crystal; symmetry; case; method; remark; result
aqueous cleavage of the Ga-O bond of Ga(OH)2(H2O)-OIn(OH)2(H2O) (a cluster model of an oxide of In, Ga, Zn or Sn, such as IGZO or ITO) by F⁻; -; with 3 extra explicit water molecules and 1 M etchant, route where the new group first attaches to the metal; r²SCAN-D4/SMD//B3LYP-D4; "this method missed its lab check; the metal has fewer neighbors than in many solids, so may react far more easily than its film; the metal may hold too few waters; ωB97M-V's barriers on metals are below measured ones; forms with a further bridge, which can be much lower, were left out"; "Gibbs energy of activation at 25 °C taken as the largest increase from the reactants or any preceding minimum 27.4 kJ/mol; log10 of the Eyring rate constant per bond (s⁻¹) at 25 °C and 1 M etchant 8.0"
a-InGaZnO (In:Ga:Zn = 3:2:1); -; "O atom (bonded to 1 Ga and 2 Zn; 3.48 Å from the defect) at an O vacancy holding one H (charge +1; as H on metal; the missing O was bonded to 1 In, 1 Ga and 1 Zn; nearest metals Ga at 1.8 Å, In at 2.1 Å, Zn at 2.3 Å, Ga at 3.1 Å and In at 3.7 Å)"; DFT (r2SCAN); "such values missed their lab check; a learned potential made the glass"; "NQCC C_Q for ¹⁷O 5.00 MHz; EFG asymmetry parameter η 0.59"
Ti_1 on Rh(100); -; -; r²SCAN+rVV10; the program warned about an electronic state; "closest Rh separation at the energetically most favourable adsorption site 2.38 Å; zad − z_top(clean) at the lowest-energy site 1.49 Å; atoms-in-molecules (AIM) charge at the lowest-energy site 1.29 e; Hirshfeld spin moment (absolute value) of the adsorbed atom at its global-minimum adsorption site 0.00 μ_B"
gaseous HfCl3(NSi2H6); -; name: trichloro(disilylamido)hafnium; binary-encounter-Bethe (BEB) theory on G0W0 levels//ωB97X-D3(BJ); not checked against measurements; "total electron ionization cross section at 12 eV 0.203 Å²; total electron ionization cross section at 15 eV 3.30 Å²; total electron ionization cross section at 20 eV 9.58 Å²; total electron ionization cross section at 30 eV 17.7 Å²; total electron ionization cross section at 50 eV 23.6 Å²; total electron ionization cross section at 70 eV 24.4 Å²"
a-InGaZnO (In:Ga:Zn = 2:1:3); -; "O atom (bonded to 1 In and 2 Zn; 3.89 Å from the defect) at interstitial H (charge -1; as H on metal; nearest metals Zn at 1.6 Å, In at 1.9 Å, In at 3.1 Å, In at 3.3 Å and Zn at 3.5 Å)"; HSE06 on r²SCAN geometries; "such values missed their lab check; a learned potential made the glass; usually not the lowest form at this charge"; NQCC C_Q for ¹⁷O 3.95 MHz
boron interstitial in an ruthenium(0001)/amorphous Al2O3/ruthenium(0001) stack; -; distance to the outermost electrode plane 1.5 Å, interface 1, sheet density 10.5×10¹³ cm⁻²; DFT (r2SCAN); "one site in one model; only its sign was checked against measurements"; electron barrier shift (positive for an increase in effective work function) 0.01 eV
bare NiSi(010), in the setting Pnma, whose b is the shortest axis; -; "N atom (in C6H18N3Sn; bonded to 2 C and Sn, and to Si of the surface; N-C 1.49 Å, N-Sn 2.30 Å, N-surface Si 1.89 Å) of reacted Sn(NMe2)4 (split into C6H18N3Sn (on Ni and Si) and C2H6N (on Si)), coverage 0.44 per nm²"; PBEsol ΔSCF on r²SCAN+rVV10 geometries; "not checked against measurements; the thin slab distorts; the surface is metastable, as it has a lower form; other products may be lower"; N 1s BE shift vs. N bonded to 2 C and Sn in Sn(NMe2)4(g) (WF of adsorbate-free surface added) 0.73 eV
BN; F-43m; Be on B's site next to S on N's site, charge 0, atom: B with 3 N at 1.54 Å and 1 S at 1.77 Å, 1.8 Å from the defect; PBEsol ΔSCF on r²SCAN geometries; such values missed their lab check, which had only other elements; B 1s core-electron binding energy shift (ΔCEBE) relative to the pristine lattice -0.20 eV
amorphous Ga2O3; -; "O atom (neighbours Ga at 1.89 Å (which has 4 O), Ga at 1.97 Å (4 O), Ga at 2.02 Å (4 O); 2.01 Å from the defect) at an O vacancy (charge +1; the missing O was bonded to 3 Ga; nearest metals Ga at 1.9 Å, Ga at 2.2 Å, Ga at 3.1 Å, Ga at 3.1 Å and Ga at 3.2 Å)"; HSE06 on r²SCAN geometries; "not checked against measurements; a learned potential made the glass; this form is never the stable one in HSE06"; "contact hyperfine parameter for O-17 -106 MHz; ¹⁷O hyperfine coupling Axx (smallest-magnitude principal value) -91.0 MHz; intermediate-magnitude principal value of the ¹⁷O hyperfine tensor -91.0 MHz; largest-magnitude ¹⁷O A-tensor principal component -136 MHz"
O2(ads) → 2 O(ads) on the Ir(111) surface with a preadsorbed hfac coverage of 1.9 nm⁻²; -; 1.61 nm² cell, hfac: hexafluoroacetylacetonate; harmonic transition-state theory on optB88-vdW//rev-vdW-DF2; the same calculation in rev-vdW-DF2 missed its lab check on clean surfaces' barriers; "log10(k1/s⁻¹), forward step, T = 200 °C 12.7; log10(k1/s⁻¹), forward step, T = 300 °C 12.8; log10(k1/s⁻¹), forward step, T = 400 °C 12.8; log10 of the reverse reaction rate per site in s⁻¹ at unit coverages and 300 °C -7.1"
monoclinic hafnium oxide; -; Ti-C pair (Ti_Hf–C_O), charge +1, spin 1/2, on the O site with 3 Hf at a mean 2.08 Å, about C1 symmetry, nucleus: O with 3 Hf at 2.03 to 2.13 Å, 2.82 Å from the atom with the most spin; r²SCAN on HSE06 geometries; this charge is never the stable one; "nuclear quadrupole coupling constant of ¹⁷O 0.72 MHz; ∫(ρ↑ − ρ↓) dV over the atom's Voronoi cell 0.035 electrons"
splitting of chemisorbed HCl into chlorine and hydrogen adatoms on Mo(110) pre-covered by chlorine at 8.0 atoms/nm²; -; supercell area of 1.12 nm²; r²SCAN+rVV10//rev-vdW-DF2; "the same calculation in rev-vdW-DF2 missed its lab check on clean surfaces' barriers; an adsorbed state may be short-lived; the layer rearranges into a higher form than its reference, and a lower one may exist; the saddle is mainly another motion than the bond's breaking"; barrier height from the adsorbed reactant to the transition state 0.49 eV
aqueous conversion of [VF3(OH)(H2O)2]⁻ (distorted octahedral, triplet) to [VF3(OH)]⁻ (tetrahedral, triplet); -; water in the balanced reaction taken as liquid; LC-ωPBE-D3(BJ)/SMD//B3LYP-D4 with no outer waters; not checked against measurements; standard Gibbs energy change at 25 °C 2.0 kJ/mol
bare tetragonal SrTiO3(001), TiO2-ended; -; ordered monolayer of the thiol C6H6S (R-SH → RS* + H*, R = phenyl, H* on a surface anion); rev-vdW-DF2; "not checked against measurements; a small difference, which magnifies errors"; ΔE_rxn per additional molecule for a coverage change from 2.20 to 3.30 nm⁻² (exothermic if negative) -1.0 eV
aqueous conversion of [Ru(C3H2O4)2(H2O)2]²⁻ (octahedral, singlet, ligand bound by 4 carboxyl O) to [Ru(C3H2O4)2(H2O)3]²⁻ (octahedral, singlet, ligand bound by 3 carboxyl O); -; "balanced by liquid water; ligand, in any protonation state: malonate"; ωB97M-V/SMD//B3LYP-D4 with 12 explicit outer waters and a learned potential's vibrations; "not checked against measurements; unsure by about 10 kJ/mol"; standard Gibbs energy change at 25 °C 9.0 kJ/mol
(0001)-oriented α-Al2O3 with a bare surface; -; "band of the torsion of CH3 bonded to Si (mixed with the motion of the slab's own bonds; the higher in wavenumber of 2 such; one mode per cell) at the reacting site after the step SiMe3Cl → SiMe3* + Cl*, 1.4 nm² surface cell"; rev-vdW-DF2; "not checked against measurements; other bonds also changed, which the equation doesn't show; the product may have lower forms; less sure, as it couples to atoms that were held"; infrared intensity per cell for polarization perpendicular to the surface 13 km/mol
elementary step Al(Me-amd)* → Al* + Me-amd* on the Cu(111) surface; -; Me-amd: N,N'-dimethylacetamidinate; r²SCAN+rVV10//rev-vdW-DF2; this method puts whole depositions too far uphill; reaction energy for separately adsorbed reactants and products 1.41 eV
Si3Ge:Ti (P-4m2, [Ti] = 7.5×10²⁰ cm⁻³, 2.08% of Si sites); -; ordered alloy, periodic array of neutral dopants, site beside 2 Si and 2 Ge, at the undoped r2SCAN lattice, no spin-orbit coupling; TASK on r²SCAN geometries; not checked against measurements; number of free carriers per dopant atom in the host bands 0.00
amorphous Ga-Zn-O with Ga:Zn = 1:2; -; O atom (bonded to 2 Ga and 1 Zn at 1.84 to 1.95 Å) (the lower in coupling of 2 such), quenched, defect-free, sample ID 4; HSE06 on r²SCAN geometries; "such values missed their lab check; a learned potential made the glass"; NQCC C_Q for ¹⁷O 4.04 MHz
wurtzite Ga0.67Sc0.33N(0001) film sandwiched between two Rh(111) electrodes under short-circuit boundary conditions; -; 8 cation layers, ordered zigzag chains of the minority cation, mismatch taken up by straining the fcc Rh, abrupt interfaces, no domain walls; r²SCAN+rVV10; "this method missed its lab check; includes any change in the interface's bonding"; "electron barrier change ΔΦn upon polarization switching (away from the electrode minus toward it) -0.29 eV; effective screening length of the electrodes -0.011 Å"
ordered Hf0.5Zr0.5O2; Pc; Fe-on-Hf substitution (Fe_Hf), spin-polarized, total moment 5 μB at charge state +1 and 6 μB at charge state 0; HISS; "the same atoms are lower as another defect; the spin is unsure; such values missed their lab check"; emission FWHM at 0 K for electron capture in charge state +1 0.64 eV
reaction [Sr(H3SiO4)(H2O)6]⁺(aq) ⇌ [Sr(H3SiO4)(OH)(H2O)5](aq) + H⁺(aq); -; ligand, in any protonation state: silicate; ωB97M-V/SMD//B3LYP-D4 with 12 explicit outer waters; "this method missed its lab check; the method's mean absolute error on like measurements is 1.6 log units"; "acid dissociation constant (pKa) at 25 °C 12.6; ΔG° of reaction at 25 °C 71.9 kJ/mol"
gas-phase reaction Zr(OH)F3 + H2O → Zr(OH)2F2 + HF; -; -; ωB97M-V//ωB97X-D3(BJ); this method missed its lab check on transition metals' reaction enthalpies; "ΔrH(298 K) 45.7 kJ/mol; reaction free energy ΔG at 100 °C and 1 bar 44.5 kJ/mol; reaction free energy ΔG at 200 °C and 1 bar 43.9 kJ/mol; reaction free energy ΔG at 300 °C and 1 bar 43.0 kJ/mol; reaction free energy ΔG at 400 °C and 1 bar 42.0 kJ/mol"
α-cristobalite SiO2(101) slab bearing 4.9 single silanols (≡Si-OH) per square nanometer of surface; -; "band of the antisymmetric N-C stretch of CH3 bonded to N (the higher in wavenumber of 2 such; 2 modes per cell) at the reacting site after the step O-H* + HfCp(NMe2)3 → O-Hf(NMe2)3* + CpH, 1.6 nm² surface cell"; DFT (PBEsol); "not checked against measurements; the product may have lower forms; rough, from few k-points"; infrared intensity per cell, sum of the two in-plane polarizations 64 km/mol